Calculated properties

non-crystalline Ga-Zn oxide of metal composition Ga:Zn = 1:1, hydroxyl's O at interstitial H (charge +1) by r2SCAN with half a core hole (remark: such values missed their lab check; a learned potential made the glass; some sites include a lasting rearrangement of the glass) -> mean O K-edge centroid energy for O bonded to 2 Ga (6 sites, 528–548 eV window, 1 eV broadening, calibrated against the experimental ZnO peak) 540.53 eV, spectral centroid Ec of the O K-edge absorption over 528–548 eV at 1 eV broadening, calibrated using the measured ZnO peak and averaged over the 12 sites with 1 Ga + 1 Zn coordination 540.33 eV, spectral centroid Ec of the O K-edge absorption over 528–548 eV at 1 eV broadening, calibrated using the measured ZnO peak and averaged over the 9 sites with 1 Ga + 2 Zn coordination 540.30 eV, mean O K-edge centroid energy for O bonded to 3 Zn (5 sites, 528–548 eV window, 1 eV broadening, calibrated against the experimental ZnO peak) 539.99 eV, average defect-induced shift in the oxygen K-edge absorption onset over 32 sites, each referenced to the same atom without the defect 1.92 eV, shift of the O K-edge absorption threshold with respect to the same atom in the absence of the defect, minimum across 32 sites 1.08 eV